Computed values

B4As3P in Cm by PET-OMAD-S (machine-learned potential) -> mean atomic volume 13 Å³/atom
InGa₃NAs₃ in Pm by LDA -> mean atomic volume 20 Å³/atom
Pd₂Ni₄ZnCd₅ in I4/mmm by PET-OMAD-S (machine-learned potential) -> mean atomic volume 15 Å³/atom
TaGa in P2₁/m by PBEsol -> mean atomic volume 16 Å³/atom
Sr₂Mn₂OTe₂F₂ in I4/mmm by r2SCAN -> mean atomic volume 20 Å³/atom
Gd2Co2Si5Ge in Amm2 by HSE06 -> mean atomic volume 16 Å³/atom
InGa₂AlSb₂As₂ in Cm, uniaxial strain ε = -3% along [001] by LDA -> mean atomic volume 26 Å³/atom
Mg₂NiCu in P4/mmm by rMS-RPBEl -> mean atomic volume 15 Å³/atom
SnPb₂SiO₈ in Immm by r2SCAN -> mean atomic volume 12 Å³/atom
Sc2RuNi in Fm-3m by PET-OMAD-S (machine-learned potential) -> mean atomic volume 15 Å³/atom
BeCu2SnTe4 in I-4 by PET-OMat-S (machine-learned potential) -> mean atomic volume 28 Å³/atom
ScGaAl₂N₄ in Cm, uniaxial strain ε = -1% along [001] by SevenNet-l3i5+D3(BJ) (machine-learned potential) -> mean atomic volume 12 Å³/atom